formula, system, method, remark, "core-level C 1s binding energy (from the vacuum level of the adsorbate-free surface, calibrated to one measured line) [eV]"
"SiO2(101) (α-cristobalite, single SiOH: 4.9 nm⁻²)", "C atom (in C8H22HfN3; bonded to 3 H and C; one of 4 alike) of the adsorbed product of the step O-Hf(NEt2)3* + NH3 → O-Hf(NH2)(NEt2)2* + HNEt2 (earlier: Hf(NEt2)4 binds at O-H and loses NEt2 as HNEt2), coverage 0.61 × 10¹⁴ cm⁻²", PBEsol ΔSCF on r2SCAN+rVV10 geometries, "its lab check passed, but had no case like this; the product may have lower forms", 289.90